Calculated properties

| Compound | Space group | Theory | Remark | E_f [eV/atom] |
|---|---|---|---|---|
| orthorhombic BiHf₂KO₆ | Amm2 | DFT-PBEsol | - | -2.8 |
| SbGaO3 | Cm | DFT-PBEsol | - | -1.6 |
| tetragonal Co₄Ga₃Sn | P4/mmm | DFT-r2SCAN | - | 0.0 |
| tetragonal GaMg₂Zr | I4/mmm | RPA@r2SCAN | - | -0.1 |
| monoclinic Au₄Ba₂BiCa₂Sb₃ | Cm | DFT-r2SCAN | doubtful: it includes the strain energy of another functional's geometry | -1.0 |
| monoclinic ordered WTe₁.₂₅S₀.₇₅ | Cm | DFT-HSE06 | doubtful: it includes the strain energy of another functional's geometry | -0.4 |
| hexagonal Ni2In | P63/mmc | DFT-HSE06 | - | 0.0 |
| orthorhombic Co₃Cu₆TiZr₂ | Cmmm | SevenNet-l3i5 (machine-learned potential) | - | -0.2 |